Calculated properties

We ran r2SCAN on CaO2 in Immm and found that its V/N is 12.7 Å³/atom.